Calculated properties

Compound  Space group  Case  Theory  Remark  Result
SnC2O6  C2, No. 5  -  GGA-PBEsol  -  hole mass (harmonic mean over directions) 2.078 m_e
Ga2Al5As7  C2, No. 5  C2 ordering, 48% unlike pairs  GGA-PBEsol  -  hole mass (harmonic mean over directions) 0.190 m_e
SnSi2O6  C222, No. 21  -  PW91  doubtful  hole mass (harmonic mean over directions) 1.957 m_e
MgCdSnGeO6  R3  -  GGA-PBEsol  -  hole mass (harmonic mean over directions) 2.312 m_e
Ga2AlAs3  I-4m2, No. 119  -  GGA-PBEsol  -  hole mass (harmonic mean over directions) 0.126 m_e; shear modulus (Hill average) 41.86 GPa; Young's modulus (Hill average) 104.8 GPa; Poisson's ratio (Hill average) 0.252; Vickers hardness (empirical estimate) 6.321 GPa
ordered Mg0.25Cd0.25Zn0.5Se  Pm, No. 6  -  GGA-PBEsol  -  hole mass (harmonic mean over directions) 0.263 m_e; shear modulus (Hill average) 20.20 GPa; Young's modulus (Hill average) 54.12 GPa; Poisson's ratio (Hill average) 0.339; longitudinal speed of sound in a polycrystal 4.119 km/s
Ba2NF  P-3m1  +4.5% biaxial strain in the (0001) plane  GGA-PBE  -  hole mass (harmonic mean over directions) 2.970 m_e; energy relative to the unstrained cell 30.83 meV/atom; mean in-plane stress, positive in tension 4.497 GPa
Pb2ZrSnO6  Cm, No. 8  -  mBJ  -  hole mass (harmonic mean over directions) 0.807 m_e